orthorhombic ordered W0.25Mo0.75 in #71 by DFT (PBE) => mean density of states in a window of roughly ±0.4 eV centred on EF 0.594 states/eV per atom
TaNi2, (110) film, about 11 Å thick, with Fe for the outermost Ni by DFT (LDA) => mean density of states in a window of roughly ±0.2 eV centred on EF 0.939 states/eV per atom, degree of spin polarisation around EF -34.39 %, largest single-site spin moment (m_max) 1.808 Bohr magnetons